Calculated properties

HSE06 gives V_O near the a-Al$_2$O$_3$/a-SiO$_2$ interface (1.2 Å into the amorphous Al2O3 from interface 1, at a site bonded to 3 Al) (remark: one site in one model; a metastable level; a nearby site is lower; a lower state of another sort isn't counted; includes a wider rearrangement of the stack; a lower structure may be missing; this method missed its lab check) a thermodynamic charge-state transition energy (+2/+1) measured from the valence band top of amorphous Al$_2$O$_3$ of 3.81 eV, an E$_{CBM}$(a-Al$_2$O$_3$) − ε(+2/+1) of 1.63 eV, a thermodynamic charge-state transition energy (+2/+1) measured from the valence band top of amorphous SiO$_2$ of 4.33 eV and an E$_{CBM}$(a-SiO$_2$) − ε(+2/+1) of 3.14 eV.